MACE-MPA-0 (machine-learned potential) run on ZnCo4Fe2Si in P4/mmm, 1:1 superlattice finished: K0 = 215 GPa